First-principles data

When neutral interstitial Cu in Cs3PdH5 [No. 127] (36-atom cell) is calculated with PBEsol (remark: doubtful: the moment doesn't fit the electron count, so bands are partly filled on this k-mesh), the net spin moment of the cell is 0.852 μB and the largest spin moment on one atom is 0.094 μB.
We ran LDA on neutral B on the S site (site 1 of 3) in Ag2SbBS4 [No. 31] (32-atom cell) and found that its net spin moment of the cell is 0.925 μB and its largest spin moment on one atom is 0.127 μB.
We ran r2SCAN on a neutral native Re interstitial in Rb2ReBr6 [No. 225] (36-atom cell) (remark: not the ground state) and found that its net spin moment of the cell is 9 μB and its largest spin moment on one atom is 2.172 μB.
When a substitutional Zn impurity at the Fe site in SrLaFeSnO6 [No. 7] (1 in 4) is calculated with AM05 (remark: not the ground state), the net spin moment of the cell is 14 μB and the largest spin moment on one atom is 3.708 μB.
When a substitutional P impurity at the O site in AuOCl (gold oxychloride) [No. 148] (1 in 12) is calculated with r2SCAN, the net spin moment of the cell is 1 μB and the largest spin moment on one atom is 0.308 μB.
When a substitutional Au impurity at the Si site in cubic perovskite strontium metasilicate (1 in 8) is calculated with BLYP+D3(BJ), the net spin moment of the cell is 1 μB and the largest spin moment on one atom is 0.481 μB.
We ran r2SCAN on a substitutional P impurity at the O site (next to 3 Nb) in R-niobium pentoxide [No. 12] (1 in 30) and found that its net spin moment of the cell is 1 μB and its largest spin moment on one atom is 0.521 μB.
When a substitutional vanadium impurity at the Cr site in SrMnCr2O8 [No. 147] (1 in 6) is calculated with r2SCAN (remark: not the ground state), the net spin moment of the cell is 14 μB and the largest spin moment on one atom is 3.753 μB.
We ran mBEEF on a substitutional vanadium impurity at the Ta site in a sheet of TaTe2 (tantalum ditelluride) (1 in 12) (remark: doubtful: the moment doesn't fit the electron count, so bands are partly filled on this k-mesh) and found that its net spin moment of the cell is 11.76 μB and its largest spin moment on one atom is 1.991 μB.
When a substitutional P impurity at the O site (4-fold site) in SrSnO3 (strontium stannate) [No. 74] (4.17% P) is calculated with mBEEF, the net spin moment of the cell is 1 μB and the largest spin moment on one atom is 0.353 μB.
We ran r2SCAN on Bi substituting for Mn in Sc2Mn2O7 [Fd-3m] (1 in 8) and found that its net spin moment of the cell is 20 μB and its largest spin moment on one atom is 2.716 μB.
We ran r2SCAN on a substitutional Mn impurity at the vanadium site (10-fold site) in SrV3O7 [No. 59] (1 in 12) and found that its net spin moment of the cell is 14 μB and its largest spin moment on one atom is 2.342 μB.